Calculated properties

Formula, Space group, Case, Method, Remark, Result
rhombohedral LaAlO3, R-3c, Ca on La's site next to N on O's site, HSE06 hybrid DFT, the host may rearrange around Ca_La–N_O(+1), (2+/1+) double donor level above the valence band 1.44 eV; (2+/1+) double donor level below the conduction band 4.02 eV; (1+/1−) transition level above the valence band 1.73 eV; (1+/1−) transition level below the conduction band 3.73 eV
NbV2Ir, Ama2, -, r2SCAN meta-GGA, -, modulus of the iridium nuclear quadrupole coupling e²Qq/h 26.6 MHz; highest Ir NQR frequency 13.3 MHz
Cu₂MgSiTe₄, "I4̄2m, no. 121", "neutral missing Si atom (VSi), μ_Si at the Si-rich limit", r2SCAN+rVV10, "ends as Cu on Si's site, 4.2 Å from a vacancy of Cu", E_f 1.38 eV
Rb₁₂Au₆O, "R3̄, no. 148", -, r2SCAN meta-GGA, -, electric field gradient Vzz at Au -4.65 ×10²¹ V/m²; electric field gradient asymmetry η at the gold nucleus 0.30; modulus of the gold nuclear quadrupole coupling e²Qq/h 61.4 MHz; highest Au NQR frequency 31.2 MHz